Calculated properties

CaCd3 (Pm-3m), (111)-oriented surface, d_slab = 7.9 Å | revPBE | E_surf: 0.53 J m⁻²
Pd (Fm-3m), (110) surface, 5.5 Å film | MEAM (force field) | E_surf: 1.73 J m⁻²; vs lab value: Pd (fcc, Fm-3m): mean surface energy 2.1 J/m²
InBi (F-43m), (110) surface, 12.1 Å film | DFT (PBEsol) (remark: doubtful: it includes the strain energy of another functional's geometry) | E_surf: 0.33 J m⁻²
ordered Mg0.2Cd0.8Se (R3m), (11-20)-oriented surface, d_slab = 8.7 Å | r2SCAN+D3(BJ) (remark: doubtful: it includes the strain energy of another functional's geometry) | E_surf: 0.49 J m⁻²
Cs2SiF6 (Fm-3m), (110) surface, 9.4 Å film | DFT-LDA (remark: doubtful: it includes the strain energy of another functional's geometry) | E_surf: 0.25 J m⁻²
ordered Mg0.2Zn0.8S0.8Se0.2 (R3m), (11-20)-oriented surface, d_slab = 5.8 Å | PET-MAD-S 1.6 (machine-learned potential) | E_surf: 0.57 J m⁻²
Al4GeO8 (C2/m), (001)-oriented surface, d_slab = 15.2 Å | DFT-LDA (remark: doubtful: it includes the strain energy of another functional's geometry) | E_surf: 1.88 J m⁻²
In2NP (P3m1), (11-20) surface, 5.8 Å film | DFT-LDA (remark: doubtful: it includes the strain energy of another functional's geometry) | E_surf: 0.75 J m⁻²
m-O2Zr, (001)-oriented surface, d_slab = 8.0 Å | SevenNet-0 (machine-learned potential) (remark: doubtful: the cells may differ in a second way, such as a distortion that only some of them made, so their differences needn't come from the stated change) | E_surf: 1.16 J m⁻²; vs lab value: O2Zr (monoclinic, P21/c): mean surface energy 3.4 J/m² (surface enthalpy, anhydrous surface, averaged over facets, calorimetry on nanoparticles)
MgPbS2 (Pmmn), (010)-oriented surface, d_slab = 8.5 Å | DFT (PBEsol) | E_surf: 0.28 J m⁻²
MnW (Cmm2), (010)-oriented surface, d_slab = 8.5 Å | r2SCAN meta-GGA (remark: doubtful: it includes the strain energy of another functional's geometry) | E_surf: 2.78 J m⁻²
AlGaSe3 (Cc), (010)-oriented surface, d_slab = 6.8 Å | DFT (PBE) | E_surf: 0.10 J m⁻²
GeSiW (Cmmm), (100)-oriented surface, d_slab = 9.3 Å | vdW-DF2 (remark: doubtful: it includes the strain energy of another functional's geometry) | E_surf: 1.29 J m⁻²
CsKSe (F-43m), (110)-oriented surface, d_slab = 14.2 Å | DFT (PBEsol) | E_surf: 0.19 J m⁻²
C3Ta2V (C2/c), (010)-oriented surface, d_slab = 4.6 Å | DFT (PBE) (remark: doubtful: it includes the strain energy of another functional's geometry) | E_surf: 3.28 J m⁻²
HfTiC2 (P4/mmm), (110) surface, 8.9 Å film | DFT (PBEsol) | E_surf: 1.84 J m⁻²
B4N3P (Cm), (010)-oriented surface, d_slab = 6.8 Å | DFT (PBEsol) (remark: doubtful: it includes the strain energy of another functional's geometry) | E_surf: 1.28 J m⁻²
BeCdSSe (R3m), (11-20)-oriented surface, d_slab = 3.9 Å | DFT (PBE) (remark: doubtful: it includes the strain energy of another functional's geometry) | E_surf: 0.21 J m⁻²
B32 CdLi, (111)-oriented surface, d_slab = 11.5 Å | LDA (VWN) (remark: doubtful: it includes the strain energy of another functional's geometry) | E_surf: 1.33 J m⁻²
Mo (Im-3m), (110) surface, 6.7 Å film | MEAM (force field) | E_surf: 2.84 J m⁻²; vs lab value: Mo (Im-3m): mean surface energy 2.6 J/m²
CoNiSi4 (R-3m), (11-20)-oriented surface, d_slab = 3.8 Å | r2SCAN meta-GGA | E_surf: 1.67 J m⁻²
BGaSb2 (R3m), (11-20)-oriented surface, d_slab = 4.0 Å | WC (remark: doubtful: it includes the strain energy of another functional's geometry) | E_surf: 0.49 J m⁻²
B6Sr (Pm-3m), (110)-oriented surface, d_slab = 14.8 Å | SevenNet-0+D3(BJ) (machine-learned potential) | E_surf: 2.63 J m⁻²
AgCdLi2 (F-43m), (110)-oriented surface, d_slab = 11.4 Å | DFT (PBEsol) | E_surf: 0.82 J m⁻²
Al2CoCu (Cmmm), (010)-oriented surface, d_slab = 5.6 Å | DFT-LDA | E_surf: 2.23 J m⁻²
Al3CuGd (I4mm), (100)-oriented surface, d_slab = 6.2 Å | DFT (PBEsol) | E_surf: 1.54 J m⁻²
TaW (Cmmm), (100) surface, 14.4 Å film | EAM (force field) | E_surf: 2.65 J m⁻²
CaMnSn (P4/nmm), (100)-oriented surface, d_slab = 4.4 Å | r2SCAN meta-GGA (remark: not the ground state; doubtful: it includes the strain energy of another functional's geometry) | E_surf: 0.89 J m⁻²
C2CoY (Amm2), (010)-oriented surface, d_slab = 9.0 Å | DFT (PBE) | E_surf: 2.30 J m⁻²
B3SbAs2 (Imm2), (010) surface, 15.7 Å film | r2SCAN meta-GGA | E_surf: 1.62 J m⁻²
ordered Rb0.5Li0.5F (C2/c), (001)-oriented surface, d_slab = 11.6 Å | PET-OMat-S (machine-learned potential) | E_surf: 0.37 J m⁻²
ordered RhSi0.5Ge0.5 (Pmc21), (010)-oriented surface, d_slab = 19.3 Å | PET-OMAD-S (machine-learned potential) | E_surf: 2.40 J m⁻²